{"compound": "GaAs (F-43m) with Sn on 3.12% of the Ga sites (6.9×10²⁰ cm⁻³)", "system": "periodic array of neutral dopants, at the undoped r2SCAN lattice, no spin-orbit coupling", "method": "LAK on r²SCAN geometries", "remark": "not checked against measurements; the sampled k-points may miss some valleys", "E_F − E_C [eV]": 0.569}
{"compound": "ZB InP", "system": "gadolinium atom occupying an indium lattice site", "method": "DD-RSH-CAM", "only stable charge state q [e]": 0.00}